Calculations on Br2 I1 K1 in R-3m with r2SCAN yield an a-axis lattice constant of 5.234 Å and a c-axis length of 24.64 Å.